Simulation summary

## pentatantalum trisilicide (space group Fmmm), substitutional lead impurity at the tantalum site (11-fold site), 1 in 20
DFT-r2SCAN results
lattice constant a: 9.324 Å
b: 9.233 Å
unit-cell parameter c: 11.95 Å
average distance from the dopant site to its 11 nearest neighbors: 2.945 Å
volume change per atom: 1.793 %

## Na2O4RbSb(1 0 0) surface (space group I-42m), 11.9 Å film
MS-PBEl results
electron affinity χ: 3.15 eV

## AlCaSiZn2 (space group I-4m2), neutral zinc-on-aluminum antisite defect, 25-atom cell, from the pure elements
DFT-r2SCAN results
E_f: 0.07 eV

## MoSe4Ti (space group Cm)
DFT-r2SCAN results
DOS near EF (about ±0.4 eV): 0.559 states/eV per atom